Computed values

| compound | space group | functional | effective mass of electrons [m0] |
|---|---|---|---|
| SrCa2NSb | P4/mmm | r²SCAN | 0.20 |
| Ba2AlTaO6 | Fm-3m | GGA-PBEsol | 0.84 |
| LaGaSe2 | P21/m | r²SCAN | 0.54 |
| NaLi3Be2Te2S2 | Cm | r2SCAN+rVV10 | 0.51 |
| TiSiC2 | P-4m2 | r²SCAN | 0.47 |
| LiCdP | P63mc | GGA-PBEsol | 0.05 |
| NaLi2YAs2 | P-3m1 | r²SCAN | 0.45 |
| Al3Ga5C2O8 | P1 | vdW-DF2 | 0.31 |